ThFe5 in P6/mmm, (20-21) surface / r²SCAN / γ_surf 2.03 J/m²
Zr₂Pd₂Au in Cmcm, orthorhombic / r²SCAN / volume per atom 18.3 Å³/atom
CeIr₃ in R3̄m, rhombohedral / r²SCAN / theoretical density 16.73 g cm⁻³ / signed distance to the hull of all other phases (positive above) -17 meV per atom / atomization energy per atom 6.99 eV per atom / electronic density of states at the Fermi level N(EF) 0.76 per eV per atom
FeCd₁₅Sn₁₆As₂₄P₈ in P1, triclinic / r2SCAN+rVV10 / volume per atom 27.0 Å³/atom